CCSD(T)//ωB97X-D3(BJ) predicts that the gas-phase dissociative electron attachment e⁻ + InMe3(OMe2) → InMe2(OMe2) + CH3⁻ (remark: not checked against measurements) has a thermodynamic energy threshold E_thr at 0 K of 2.78 eV. PBE0-D3(BJ)//ωB97X-D3(BJ) gives the gas-phase dissociative electron attachment e⁻ + SeH(NEt2) → Se(NEt2) + H⁻ (remark: not checked against measurements) a thermodynamic energy threshold E_thr at 0 K of 2.01 eV. PBE0-D3(BJ)//ωB97X-D3(BJ) predicts that the gas-phase dissociative ionization e⁻ + PdH(hfac) → PdH⁺ + hfac + 2 e⁻ (hfac: hexafluoroacetylacetonato) (remark: not checked against measurements) has a thermodynamic energy threshold E_thr at 0 K of 11.50 eV. B2GP-PLYP-D3(BJ)//ωB97X-D3(BJ) predicts that the gas-phase dissociative ionization e⁻ + SiCl3(iPr-amd) → SiCl3 + iPr-amd⁺ (rearranged) + 2 e⁻ (iPr-amd: N,N'-diisopropylacetamidinato) (remark: not checked against measurements) has a thermodynamic energy threshold E_thr at 0 K of 9.77 eV. CCSD(T)//ωB97X-D3(BJ) gives gas-phase WF₄⁺ production via e⁻ + WF₄(NH₂) → WF₄⁺ + NH₂ + 2e⁻ (remark: not checked against measurements) a thermodynamic energy threshold E_thr at 0 K of 12.64 eV. r²SCAN-D4//ωB97X-D3(BJ) predicts that the e⁻ + Pt(NH₂)(acac) → Pt(NH₂)⁻ + acac DEA reaction of the free molecule (acac: acetylacetonato) (remark: not checked against measurements) has a thermodynamic energy threshold E_thr at 0 K of 2.29 eV. r²SCAN-D4//ωB97X-D3(BJ) predicts that the gas-phase dissociative ionization e⁻ + YH(tBu)2 → Y(tBu)2 + H⁺ + 2 e⁻ (remark: not checked against measurements) has a thermodynamic energy threshold E_thr at 0 K of 16.54 eV. ωB97M-V//ωB97X-D3(BJ) gives the gas-phase dissociative ionization e⁻ + Co(NMe2)2 → Co(NMe2) + NMe2⁺ (rearranged) + 2 e⁻ (remark: not checked against measurements; a ground state's spin is unsure; spin-contaminated) a thermodynamic energy threshold E_thr at 0 K of 8.61 eV. r²SCAN-D4//ωB97X-D3(BJ) gives the gas-phase dissociative ionization e⁻ + RhCp(NCMe) → Rh(NCMe)⁺ (rearranged) + Cp + 2 e⁻ (NCMe: acetonitrile) (remark: not checked against measurements) a thermodynamic energy threshold E_thr at 0 K of 10.09 eV. PBE0-D3(BJ)//ωB97X-D3(BJ) predicts that the gas-phase dissociative ionization e⁻ + Co(EtCp)F → Co(EtCp) + F⁺ + 2 e⁻ (remark: not checked against measurements) has a thermodynamic energy threshold E_thr at 0 K of 22.78 eV. r²SCAN-D4//ωB97X-D3(BJ) gives the gas-phase dissociative ionization e⁻ + NbPhF4 → NbPhF3 + F⁺ + 2 e⁻ (remark: not checked against measurements) a thermodynamic energy threshold E_thr at 0 K of 23.08 eV. r²SCAN-D4//ωB97X-D3(BJ) predicts that the gas-phase dissociative electron attachment e⁻ + LaCl2(NHtBu) → LaCl2 + NHtBu⁻ (remark: not checked against measurements) has a thermodynamic energy threshold E_thr at 0 K of 3.14 eV. CCSD(T)//ωB97X-D3(BJ) gives the gas-phase dissociative electron attachment e⁻ + Co(NH2)(chd) → Co(NH2)⁻ + chd (chd: 1,3-cyclohexadiene) (remark: not checked against measurements; a ground state's spin is unsure; spin-contaminated) a thermodynamic energy threshold E_thr at 0 K of 1.15 eV. CCSD(T)//ωB97X-D3(BJ) gives gas-phase negative ion formation via e⁻ + WFCl₅ → WCl₅ + F⁻ (remark: not checked against measurements; some of this molecule's thresholds have a large triples correction) a thermodynamic energy threshold E_thr at 0 K of 0.39 eV. r²SCAN-D4//ωB97X-D3(BJ) gives the gas-phase ion-pair process e⁻ + Mn(SiH₃)(CO)₅ → Mn(CO)₅⁺ + SiH₃⁻ + e⁻ (remark: not checked against measurements; the double hybrid and the other functionals disagree) a thermodynamic energy threshold E_thr at 0 K of 9.12 eV. CCSD(T)//ωB97X-D3(BJ) gives the gas-phase ion-pair formation e⁻ + Sc(NHMe)3 → Sc(NHMe)2⁺ + NHMe⁻ + e⁻ (remark: not checked against measurements) a thermodynamic energy threshold E_thr at 0 K of 9.25 eV.